Calculated properties

Task: estimate the r2SCAN+rVV10 result for monoclinic SiSeS (#14).
Answer: formation energy -0.62 eV atom⁻¹

Q: What does r2SCAN+rVV10 give for the (105) surface of Y5InTe4 (Immm)?
A: The work function Φ is 3.41 eV.

Task: estimate the r2SCAN result for monoclinic ordered CuAlTe0.5S1.5 (#5).
Answer: mass density 4.13 g/cm^3, signed distance to the hull of all other phases (positive above) 46 meV per atom and cohesive energy per atom 4.05 eV atom⁻¹

Task: estimate the r2SCAN result for cubic Nb6PtCu (#200).
Answer: equilibrium crystal shape (ECS) elongation 1, flatness of the equilibrium crystal shape 1, fraction of the Wulff shape covered by the predominant {hkl} family 40 %, average surface energy of the equilibrium crystal shape 2.437 J/m2, formation energy E_f of 5 nm NPs 0.105 eV atom⁻¹ and Wulff crystal sphericity 0.98

Task: estimate the a fit to the RPA's screening (on r2SCAN's bands) result for tetragonal Ga(NO2)(NO3)4 (#82).
Answer: inverse screening radius 1.38 Å⁻¹

Task: estimate the HSEsol result for MgIn8Ga16Al6PoO48 (C2).
Answer: calculated bandgap 3.40 eV

Q: What does a hydrogen-like model (on r2SCAN+rVV10's band mass) give for an interstitial Li atom (Li_i) in tetragonal Bi3O2S3 (#139) (remark: a hydrogen-like estimate)?
A: The donor ionization energy is 0.00 eV and the depth ΔE of the deepest defect level from the closer of Ec and Ev is 0.00 eV.

Q: What does r2SCAN give for a rhombohedral Ni2GaGe3(0001) slab (#160) (nonmagnetic calculation)?
A: The surface formation energy is 0.82 J/m2.